Simulation summary

* monoclinic ZrW2HfSi4 (Pm, no. 6): PBEsol mean distance from the Hf site to its 7 nearest neighbours 2.652 Å
* monoclinic HfTiSiGe (Pm, no. 6): PBEsol mean distance from the Hf site to its 7 nearest neighbours 2.720 Å